Relaxed structures from a DFT study of an As vacancy near the interface of Al2O3 on In-terminated InAs(001)

They can include metastable forms and reference structures, such as a clean host or a free molecule. Learned potentials proposed many of the starting structures, and made any amorphous part.

A periodic cell (Al62As39H2In48O104, charge +3), relaxed in r2SCAN:
255
Lattice="12.2171 0 0 0 12.2171 0 -0.1269 -0.2775 28.9809" pbc="T T T"
In 3.25 5.415 0.015
O 10.153 9.964 0.02
In 2.658 0.164 0.315
In 6.284 8.68 0.486
In 6.148 2.989 0.614
In 8.934 6.089 0.584
In 11.936 8.975 0.575
In 9.222 11.782 0.632
As 1.329 4.169 1.458
As 4.412 7.282 1.657
As 1.433 10.57 1.806
As 10.698 1.334 1.876
As 4.361 1.492 1.863
As 7.373 10.56 1.978
As 7.529 4.549 2.173
As 10.614 7.329 2.152
In 2.966 8.932 3.216
In 9.175 2.929 3.401
In 2.793 2.992 3.359
In 0.02 5.686 3.376
In 8.997 8.986 3.397
In 0.008 12.106 3.44
In 5.839 12.12 3.393
In 5.868 6.015 3.513
As 1.443 7.433 4.827
As 7.475 1.443 4.856
As 4.422 10.465 4.87
As 10.623 10.523 4.886
As 1.419 1.427 5.019
As 4.351 4.437 4.967
As 7.482 7.512 4.988
As 10.72 4.226 5.109
In 8.736 11.786 6.136
In 5.909 2.891 6.45
In 9.122 5.95 6.363
In 12.137 8.958 6.412
In 2.945 12.018 6.403
In 2.875 5.983 6.493
In 5.931 9.009 6.486
In 12.041 2.578 6.844
As 7.469 4.514 7.887
As 1.345 10.599 7.941
As 4.383 1.404 7.996
As 1.351 4.45 8.032
As 4.394 7.532 8.04
As 10.549 7.504 7.974
As 7.441 10.573 8.041
In 12.015 0.317 9.019
In 5.921 -0.056 9.531
In 5.977 6.029 9.539
In 12.076 6.01 9.526
In 2.886 9.139 9.525
In 9.069 9.084 9.511
In 2.942 3.03 9.562
In 8.776 3.258 9.725
As 10.61 10.864 10.744
As 1.358 1.428 10.941
As 1.362 7.587 11.036
As 7.424 1.516 11.082
As 4.476 4.512 11.119
As 10.586 4.459 11.143
As 7.528 7.55 11.068
As 4.443 10.617 11.099
In 12.133 9.379 12.334
In 9.093 0.002 12.421
In 2.917 0.03 12.539
In 12.079 2.792 12.613
In 8.981 5.985 12.643
In 2.912 6.092 12.582
In 5.819 8.889 12.604
In 5.97 3.037 12.755
As 10.9 7.472 13.795
As 7.357 10.751 13.821
As 1.479 4.345 14.031
As 1.253 10.878 14.039
As 10.534 1.319 14.241
As 4.473 1.395 14.252
As 7.415 4.63 14.321
As 4.39 7.441 14.271
H 9.923 7.999 14.865
In 2.913 9.409 15.342
In 9.142 9.917 15.376
In 0.134 5.908 15.549
In 8.824 2.801 15.563
In 3.263 3.254 15.632
In 5.967 12.006 15.806
In 11.95 12.033 15.973
O 7.317 1.47 16.235
O 4.718 10.156 16.212
O 11.02 10.066 16.286
In 6.046 5.913 16.36
O 10.698 5.69 16.619
O 6.862 7.992 16.589
O 4.162 4.825 16.669
O 1.637 6.625 16.917
Al 5.303 8.721 17.067
O 1.484 -0.028 17.204
O 8.26 10.344 17.242
O 2.45 2.562 17.433
O 1.843 9.47 17.371
O 7.848 5.377 17.525
O 4.467 7.246 17.502
O 9.439 3.084 17.551
Al 9.42 6.272 17.553
O 9.465 8.076 17.629
O 11.631 1.378 17.655
Al 3.213 5.973 17.729
Al 10.783 9.272 17.861
Al 7.271 1.41 17.986
Al 1.125 1.508 18.015
Al 1.332 7.951 18.041
Al 7.764 8.725 17.961
O 6.077 0.104 18.086
Al 1.988 10.961 18.339
O 6.01 9.53 18.513
O 8.787 0.745 18.614
Al 8.424 4.018 18.66
Al 8.793 11.241 18.652
Al 10.371 2.05 18.756
O 6.954 2.942 18.809
O 11.992 8.388 18.814
O 10.502 10.746 18.803
O 3.55 11.136 18.939
O 2.603 4.8 19.038
Al 5.227 11.098 18.986
Al 2.93 3.072 19.081
O 9.569 5.632 19.255
O 2.4 7.301 19.252
O 5.475 5.121 19.436
O 7.511 7.633 19.401
O 1.673 1.929 19.696
O 11.752 3.367 19.654
O 8.134 10.096 19.837
O 0.879 11.425 19.794
Al 6.242 6.514 19.989
O 4.324 2.584 20.07
O 9.36 3.196 20.067
Al 5.845 3.552 20.065
O 0.014 6.056 20.147
Al 10.888 4.791 20.233
Al 11.323 11.494 20.166
O 10.768 0.952 20.314
Al 6.562 9.11 20.332
Al 1.757 5.593 20.416
O 5.196 7.868 20.393
Al 11.625 7.717 20.511
Al 3.472 7.842 20.529
Al 8.945 6.594 20.74
O 9.883 8.092 20.822
O 5.615 10.67 20.752
Al 0.547 2.692 20.997
O 2.947 9.364 21.212
Al 1.653 -0.115 21.314
O 7.369 6.074 21.294
Al 9.959 2.175 21.399
Al 8.981 9.698 21.402
O 3.398 -0.015 21.55
O 1.489 4.159 21.533
O 2.964 6.442 21.476
O 10.639 10.498 21.487
O 5.967 1.019 21.632
Al 4.253 1.579 21.61
O 6.701 3.553 21.608
O 10.087 5.502 21.686
O 0.306 8.196 21.891
Al 4.101 10.544 21.916
O 7.394 8.795 21.977
O 0.986 1.288 22.069
O 11.317 2.808 22.32
O 8.311 11.188 22.252
Al 6.606 11.69 22.28
O 0.858 10.897 22.361
O 8.752 1.677 22.519
Al 1.643 9.292 22.471
Al 7.017 2.129 22.629
Al 7.015 5.132 22.75
O 3.858 2.618 22.913
Al 3.929 6.366 22.944
O 5.198 5.132 22.958
O 4.788 7.865 23.103
Al 11.46 10.765 23.063
O 5.372 10.838 23.16
Al 1.342 4.546 23.3
O -0.006 5.626 23.406
Al 6.491 8.12 23.415
Al 8.958 0.129 23.513
O 10.853 0.208 23.468
Al -0.013 1.585 23.532
O 8.486 4.422 23.481
Al 10.3 5.211 23.506
O 3.012 10.348 23.569
O 7.118 0.495 23.806
Al -0.005 7.46 23.765
O 1.776 8.185 23.808
Al 4.756 3.694 23.904
O 2.732 5.491 24.01
O 7.15 6.58 24.015
O 11.543 9.368 24.121
O 6.358 2.849 24.17
O 0.941 3.091 24.216
O 10.362 6.873 24.229
Al 4.262 11.261 24.43
O 4.506 0.639 25.032
O 6.541 9.035 24.994
Al 2.673 9.128 25.041
O 8.923 11.243 24.954
Al 8.344 3.606 25.066
O 0.71 0.82 25.159
O 10.119 4.089 25.173
Al 6.479 1.238 25.348
O 4.498 4.522 25.52
Al 7.463 10.41 25.59
Al 3.321 5.88 25.688
O 0.314 7.493 25.651
O 3.57 7.678 25.726
O 8.184 1.97 25.842
Al 1.296 2.413 25.814
Al 7.301 6.375 25.812
O 4.193 10.11 25.773
Al 11.985 9.267 25.878
Al 10.433 6.936 25.986
O 1.441 10.099 25.989
O 7.266 4.586 26.138
Al 5.179 8.381 26.214
O 6.436 11.699 26.248
O 11.393 10.926 26.367
Al 0.711 11.747 26.386
O 8.743 7.075 26.507
Al 4.084 1.371 26.593
O 2.776 2.405 26.624
O 5.861 6.845 26.648
Al 9.708 11.118 26.571
O 5.629 2.227 26.678
Al 10.913 3.994 26.738
Al 5.656 4.027 26.759
O 10.698 8.471 26.883
O 0.186 3.097 26.962
O 2.236 5.614 27.049
O 11.346 5.689 26.983
O 8.406 9.938 26.986
Al 0.704 6.565 27.143
Al 5.072 10.952 27.119
Al 8.714 1.767 27.567
O 4.003 -0.038 27.72
O 9.486 0.181 27.703
O 5.461 9.374 27.742
O 10.055 2.885 27.826
Al 9.099 8.532 27.784
O 0.959 0.356 27.957
H 9.085 4.978 28.115
O 4.993 4.231 28.388
O 0.889 7.545 28.523
O 7.531 1.627 28.807
In 11.914 2.046 28.765
O 8.026 7.704 28.97

A periodic cell (Al62As39H2In48O104, charge -2, net moment 1 μB), relaxed in r2SCAN:
255
Lattice="12.2171 0 0 0 12.2171 0 -0.1269 -0.2775 28.9809" pbc="T T T"
O 10.188 9.973 -0.003
In 3.284 5.432 0.051
In 2.702 0.186 0.364
In 6.333 8.748 0.526
In 8.97 6.119 0.612
In 11.969 8.989 0.606
In 6.15 3.013 0.697
In 9.315 11.781 0.685
As 1.386 4.151 1.468
As 4.462 7.311 1.644
As 1.461 10.593 1.83
As 10.754 1.329 1.942
As 4.42 1.466 1.949
As 7.431 10.603 2.005
As 7.596 4.55 2.195
As 10.645 7.362 2.168
In 3.019 8.958 3.225
In 2.791 2.939 3.421
In 0.051 5.691 3.353
In 9.172 2.886 3.511
In 5.908 6.02 3.51
In 9.061 9.053 3.464
In 0.031 12.063 3.547
In 6.006 12.17 3.541
As 1.53 7.389 4.784
As 4.408 4.409 4.938
As 4.466 10.496 4.862
As 7.507 7.54 4.95
As 10.6 10.564 4.975
As 7.711 1.309 5.078
As 1.343 1.487 5.113
As 10.766 4.28 5.076
In 9.105 5.944 6.339
In 12.17 8.917 6.311
In 6.041 2.894 6.403
In 2.966 12.067 6.384
In 2.971 5.978 6.493
In 6.008 9.059 6.473
In 9.361 12.112 6.879
In 11.894 2.703 7.042
As 1.419 10.514 7.839
As 4.505 1.364 7.939
As 7.551 4.469 7.885
As 10.606 7.461 7.916
As 1.444 4.463 7.996
As 4.522 7.503 7.982
As 7.513 10.546 8.002
In 11.777 0.02 8.811
In 9.343 2.847 9.067
In 3.004 9.117 9.422
In 6.075 -0.069 9.527
In 2.931 2.875 9.466
In 6.047 5.935 9.496
In 12.088 5.929 9.505
In 9.069 9 9.459
As 1.245 1.282 10.773
As 10.649 10.666 10.786
As 7.682 1.559 10.886
As 1.491 7.515 10.851
As 4.511 4.359 10.989
As 10.525 4.363 11.006
As 7.568 7.467 11.026
As 4.476 10.645 11.015
In -0.002 9.116 12.258
In 9.098 -0.099 12.362
In 2.874 0.011 12.437
In 2.934 5.944 12.38
In 12.098 2.798 12.455
In 6.003 9.037 12.474
In 6.076 2.903 12.562
In 9.114 5.969 12.576
As 10.842 7.547 13.825
As 1.414 4.404 13.942
As 4.373 7.506 13.897
As 1.408 10.605 13.939
As 7.505 10.683 13.894
As 10.642 1.225 14.136
As 4.449 1.387 14.126
As 7.475 4.527 14.18
In 9.216 9.165 15.116
In 8.771 2.573 15.347
In 3.191 3.273 15.479
In -0.004 5.974 15.473
In 2.927 9.157 15.472
In 5.736 6.002 15.595
H 8.255 7.727 15.653
In 11.993 11.683 15.674
In 5.871 11.885 15.665
O 7.179 1.333 15.998
O 4.719 10.092 16.123
O 10.991 9.91 16.253
O 4.012 4.998 16.477
O 10.89 5.163 16.731
O 6.371 7.549 16.907
O 1.384 6.698 16.979
O 1.16 0.077 17.213
O 3.753 7.694 17.167
Al 5.141 8.757 17.209
O 8.272 9.826 17.249
O 2.397 2.615 17.323
O 8.927 2.661 17.408
Al 3.029 6.077 17.532
O 1.741 9.631 17.461
O 9.732 7.742 17.608
Al 7.941 8.084 17.554
Al 9.791 5.966 17.736
Al 7.245 1.351 17.762
O 11.463 1.822 17.806
O 8.149 5.339 17.817
Al 10.745 9.196 17.836
O 5.995 0.077 17.935
Al 0.93 1.692 17.91
Al 1.348 8.07 18.111
O 8.651 0.461 18.44
Al 1.84 11.148 18.365
Al 8.657 10.953 18.518
Al 8.21 3.777 18.554
O 5.678 9.621 18.607
Al 9.975 1.757 18.698
O 6.719 2.787 18.732
O 10.419 10.659 18.796
Al 2.943 3.142 18.943
O 2.618 4.884 18.939
O 12.004 8.455 18.895
O 3.404 11.486 18.922
Al 5.082 11.239 18.982
O 2.389 7.374 19.347
O 7.549 7.721 19.294
O 5.52 5.129 19.436
O 10.021 5.888 19.482
O 1.599 2.136 19.581
O 9.203 3.049 19.854
Al 6.379 6.513 19.888
O 0.772 11.531 19.87
Al 5.798 3.543 20.048
O 8.03 10.228 19.953
O 4.228 2.647 20.085
Al 11.18 11.514 20.143
Al 6.561 9.165 20.185
O 10.601 0.938 20.301
O 0.227 6.177 20.341
Al 1.948 5.718 20.409
O 5.266 7.824 20.36
O 11.545 3.392 20.492
Al 11.13 5.038 20.532
Al 3.557 7.918 20.548
Al 11.648 7.829 20.55
Al 9.076 6.613 20.844
O 5.54 10.798 20.761
Al 0.845 2.804 21.025
O 9.899 8.162 20.955
O 7.467 6.082 21.243
O 2.983 9.431 21.235
Al 1.532 -0.052 21.399
Al 10.09 2.397 21.36
Al 8.925 9.738 21.425
O 3.107 6.508 21.505
O 10.606 10.54 21.519
O 3.288 0.098 21.617
Al 4.222 1.657 21.643
O 6.7 3.588 21.575
O 1.726 4.236 21.561
O 5.92 1.093 21.664
O 10.114 5.516 21.876
O 0.308 8.293 21.949
O 7.354 8.811 21.932
Al 4.085 10.667 21.925
O 0.825 1.409 22.094
Al 6.598 11.742 22.244
O 8.767 1.675 22.343
O 8.277 11.168 22.351
Al 1.665 9.346 22.505
O 0.849 10.945 22.457
Al 7.074 2.181 22.609
Al 7.09 5.15 22.716
O 3.825 2.717 22.935
O 10.974 2.981 22.938
O 5.286 5.169 23.004
Al 4.04 6.413 22.972
Al 11.426 10.771 23.092
O 4.833 7.924 23.169
O 5.363 10.934 23.172
Al 1.52 4.581 23.349
O 0.147 5.617 23.403
Al 6.544 8.162 23.388
Al 8.98 0.201 23.457
O 10.853 0.221 23.5
O 8.461 4.335 23.523
Al 12.073 1.706 23.648
Al 10.454 4.952 23.587
O 3.017 10.4 23.599
O 7.158 0.58 23.79
Al 0.033 7.433 23.8
O 1.806 8.226 23.823
Al 4.792 3.736 23.931
O 7.24 6.622 23.967
O 2.857 5.57 24.051
O 6.341 2.849 24.177
O 11.51 9.379 24.167
O 1.078 3.142 24.265
O 10.484 6.73 24.284
Al 4.269 11.305 24.455
O 6.583 9.084 24.97
O 8.942 11.343 24.965
O 4.479 0.683 25.05
Al 8.35 3.625 25.132
Al 2.67 9.171 25.068
O 0.632 0.903 25.233
Al 6.496 1.283 25.336
O 10.08 4.148 25.34
O 4.514 4.514 25.564
Al 7.501 10.464 25.554
Al 3.426 5.95 25.743
O 0.406 7.534 25.681
Al 7.315 6.39 25.763
O 3.567 7.755 25.779
O 4.221 10.151 25.79
O 8.189 2.002 25.896
Al 1.314 2.466 25.877
Al 11.99 9.275 25.901
Al 10.439 6.89 26.014
O 1.443 10.157 25.997
O 7.259 4.615 26.162
Al 5.206 8.44 26.178
O 6.452 11.732 26.221
O 11.393 10.929 26.422
Al 0.693 11.786 26.422
O 5.826 6.854 26.518
O 8.741 7.088 26.487
Al 4.102 1.383 26.632
Al 9.711 11.178 26.573
O 5.643 2.235 26.688
O 2.776 2.39 26.723
Al 5.674 4.021 26.794
Al 10.91 4.034 26.878
O 10.72 8.436 26.887
O 8.441 9.956 26.946
O 0.19 3.133 27.023
O 11.413 5.721 27.048
O 2.302 5.652 27.071
Al 5.122 10.976 27.132
Al 0.767 6.609 27.165
Al 8.72 1.791 27.626
O 9.484 0.204 27.738
O 5.53 9.391 27.726
O 4.053 -0.028 27.754
Al 9.123 8.555 27.769
O 10.07 2.889 27.935
O 0.984 0.361 27.996
H 9.149 5.061 28.106
O 5.027 4.247 28.418
O 0.952 7.601 28.536
O 7.501 1.665 28.819
In 11.965 2.053 28.845
O 8.038 7.718 28.938

A periodic cell (Al62As39H2In48O104, charge -4, net moment 1 μB), relaxed in r2SCAN:
255
Lattice="12.2171 0 0 0 12.2171 0 -0.1269 -0.2775 28.9809" pbc="T T T"
In 3.288 5.45 0.043
In 2.66 0.208 0.342
In 8.972 6.167 0.642
In 6.325 8.79 0.571
In 11.967 8.989 0.61
In 6.15 3.061 0.708
In 9.338 11.778 0.71
As 1.375 4.218 1.466
As 4.447 7.337 1.652
As 1.48 10.576 1.8
As 10.76 1.347 1.942
As 4.389 1.5 1.858
As 7.435 10.627 2.032
As 7.562 4.632 2.182
As 10.625 7.433 2.2
In 3.006 8.959 3.274
In 2.839 2.998 3.367
In 0.017 5.743 3.384
In 5.888 -0.032 3.476
In 9.145 2.951 3.459
In 0.045 12.029 3.513
In 5.895 6.09 3.552
In 9.077 9.111 3.568
As 1.485 7.437 4.838
As 7.546 1.409 4.891
As 4.485 10.473 4.893
As 1.489 1.421 4.965
As 4.375 4.476 4.951
As 7.531 7.544 5.014
As 10.59 10.678 5.049
As 10.765 4.269 5.05
In 6.026 2.96 6.402
In 9.107 5.883 6.391
In 12.155 9.012 6.383
In 2.973 12.028 6.428
In 2.881 5.961 6.553
In 6.081 9.114 6.551
In 9.365 0.416 6.707
In 11.86 2.332 6.742
As 4.519 1.373 7.938
As 1.299 4.286 7.882
As 10.607 7.46 7.921
As 7.669 10.734 7.905
As 7.65 4.337 7.977
As 4.535 7.492 7.975
As 1.349 10.62 7.963
In 11.891 0.371 9.147
In 9.297 2.374 9.185
In 2.943 2.922 9.428
In 2.969 9.092 9.392
In 9.096 9.087 9.403
In 12.042 5.81 9.451
In 6.101 5.908 9.458
In 6.076 12.106 9.511
As 1.444 7.449 10.794
As 10.679 10.696 10.806
As 10.464 4.234 10.948
As 1.43 1.375 10.97
As 4.523 4.383 10.984
As 7.614 7.485 10.967
As 4.481 10.586 10.999
As 7.539 1.485 11.051
In -0.026 9.062 12.221
In 2.921 5.952 12.352
In 6.024 8.989 12.437
In 9.09 12.075 12.403
In 2.979 -0.041 12.512
In 12.091 2.836 12.496
In 9.124 5.919 12.501
In 5.99 2.9 12.636
As 10.838 7.49 13.806
As 4.383 7.484 13.888
As 1.407 10.553 13.91
As 7.502 10.619 13.913
As 1.417 4.433 13.969
As 10.652 1.216 14.154
As 4.45 1.362 14.239
As 7.474 4.529 14.183
In 9.248 9.124 15.087
In 8.78 2.571 15.345
In 2.938 9.137 15.44
In 3.166 3.267 15.494
In -0.015 5.972 15.496
In 5.728 5.983 15.594
In 12.016 11.655 15.646
H 8.281 7.71 15.709
In 5.911 11.85 15.681
O 7.221 1.302 16.015
O 4.705 10.082 16.144
O 11.005 9.882 16.247
O 4.008 4.979 16.506
O 10.882 5.167 16.768
O 6.358 7.546 16.911
O 1.378 6.681 17.01
O 1.152 0.079 17.223
O 3.738 7.678 17.195
Al 5.122 8.743 17.218
O 8.26 9.842 17.247
O 2.386 2.615 17.351
O 8.938 2.664 17.422
Al 3.023 6.058 17.541
Al 7.938 8.1 17.527
O 1.753 9.634 17.482
O 9.729 7.753 17.638
Al 7.271 1.344 17.771
O 11.479 1.861 17.848
Al 9.788 5.98 17.766
Al 10.758 9.193 17.833
Al 0.937 1.687 17.935
O 8.148 5.347 17.883
O 6.034 0.061 17.964
Al 1.368 8.07 18.116
Al 1.852 11.154 18.362
O 8.676 0.465 18.465
Al 8.661 10.954 18.515
Al 8.224 3.77 18.572
O 5.65 9.611 18.619
Al 9.988 1.765 18.714
O 6.737 2.778 18.743
O 10.426 10.656 18.792
O 12.012 8.446 18.892
O 3.411 11.518 18.923
Al 2.947 3.141 18.956
O 2.62 4.88 18.965
Al 5.085 11.238 18.986
O 7.542 7.741 19.274
O 5.517 5.123 19.439
O 2.382 7.373 19.374
O 10.049 5.907 19.508
O 1.617 2.131 19.621
O 9.227 3.06 19.875
Al 6.4 6.505 19.853
O 0.778 11.541 19.869
Al 5.805 3.538 20.042
O 8.03 10.233 19.953
O 4.244 2.636 20.076
Al 11.187 11.514 20.137
Al 6.566 9.154 20.172
O 10.614 0.938 20.317
Al 1.957 5.724 20.427
O 0.236 6.165 20.358
O 5.282 7.805 20.369
O 11.568 3.385 20.538
Al 11.142 5.027 20.546
Al 11.643 7.814 20.532
Al 3.573 7.912 20.55
O 5.544 10.794 20.767
Al 9.094 6.601 20.873
O 9.898 8.157 20.968
Al 0.879 2.819 21.065
O 7.479 6.064 21.218
O 2.996 9.432 21.221
Al 1.533 -0.035 21.395
Al 10.108 2.392 21.38
Al 8.93 9.734 21.418
O 3.123 6.509 21.516
O 10.604 10.542 21.508
O 3.292 0.097 21.611
Al 4.236 1.644 21.627
O 6.707 3.574 21.568
O 1.747 4.255 21.6
O 5.933 1.081 21.657
O 10.126 5.498 21.893
O 0.298 8.308 21.918
O 7.36 8.805 21.922
Al 4.086 10.666 21.928
O 0.834 1.416 22.121
Al 6.603 11.728 22.236
O 8.776 1.664 22.347
O 0.847 10.953 22.442
O 8.282 11.155 22.355
Al 1.655 9.35 22.462
Al 7.083 2.169 22.609
Al 7.092 5.129 22.691
O 3.829 2.705 22.909
O 10.971 2.985 22.977
O 5.296 5.15 23.005
Al 4.057 6.405 22.976
Al 11.424 10.773 23.078
O 4.838 7.921 23.18
O 5.37 10.926 23.173
Al 1.561 4.619 23.396
O 0.167 5.633 23.428
Al 6.55 8.153 23.368
Al 8.982 0.189 23.462
O 10.852 0.217 23.498
O 8.448 4.312 23.518
Al 10.477 4.947 23.602
O 3.014 10.419 23.581
Al 12.077 1.713 23.669
O 7.163 0.565 23.784
Al 0.036 7.453 23.809
O 1.796 8.247 23.783
Al 4.79 3.709 23.923
O 7.249 6.61 23.921
O 2.908 5.605 24.091
O 11.493 9.382 24.148
O 6.337 2.822 24.169
O 1.108 3.162 24.278
O 10.48 6.731 24.276
Al 4.265 11.315 24.445
O 4.473 0.694 25.029
O 6.58 9.056 24.961
Al 2.613 9.2 25.048
O 8.934 11.329 24.967
Al 8.348 3.62 25.132
O 0.598 0.934 25.239
Al 6.497 1.265 25.33
O 10.068 4.173 25.35
Al 7.488 10.45 25.537
O 4.497 4.414 25.557
Al 7.239 6.355 25.706
O 0.434 7.59 25.662
Al 3.609 6.008 25.789
O 3.485 7.83 25.791
O 4.219 10.168 25.772
O 8.193 1.997 25.888
Al 1.321 2.484 25.893
Al 11.954 9.28 25.891
Al 10.361 6.865 26.003
O 1.408 10.201 25.963
Al 5.143 8.461 26.113
O 7.231 4.6 26.151
O 6.438 11.715 26.203
O 5.61 6.755 26.276
O 11.36 10.927 26.418
Al 0.65 11.804 26.416
O 8.649 7.065 26.45
Al 4.102 1.345 26.635
Al 9.678 11.167 26.594
O 5.651 2.181 26.698
O 2.767 2.335 26.751
Al 5.663 3.953 26.783
O 10.651 8.423 26.823
Al 10.92 4.058 26.883
O 8.399 9.952 26.943
O 0.21 3.178 27.029
O 11.436 5.746 26.989
O 2.376 5.7 27.053
Al 0.809 6.629 27.113
Al 5.125 10.943 27.132
Al 8.726 1.803 27.628
O 4.05 -0.069 27.744
O 9.442 0.198 27.745
O 5.536 9.335 27.683
Al 9.093 8.564 27.764
O 10.086 2.89 27.911
O 0.939 0.371 27.981
H 9.281 5.122 28.149
O 5.035 4.265 28.39
O 0.925 7.626 28.487
O 7.507 1.744 28.815
In 11.99 2.094 28.872
O 7.992 7.718 28.896
O 10.057 9.703 28.93
